Computed values

According to r²SCAN+rVV10, the reaction O-Co(C5H5)* + MeOH → O-Co(OMe)* + CpH (co-reactant's ligand exchange; following O-H* + CoCp2 → O-Co(C5H5)* + CpH; the grafted Co is bonded to one O and one OH of the surface) on α-cristobalite SiO2(101) terminated by 4.9 non-geminal single silanol groups per nm² (surface supercell of 1.63 nm²) (remark: the reference surface isn't in its lowest form; the reference surface relaxed to a lower form) has a TS distance between the H and C atoms that become bonded of 1.34 Å, a TS distance between the Co and O atoms that become bonded of 2.00 Å, a d(O–H) at the TS (bond cleaved) of 1.32 Å, a TS bond length r(Co–C), shortest of 5 bonds broken in the reaction of 2.19 Å, a length of the longest of 5 scissile Co–C bonds in the TS geometry of 3.19 Å and a lower bound on the imaginary mode frequency at the first-order saddle point of 1088 cm^-1.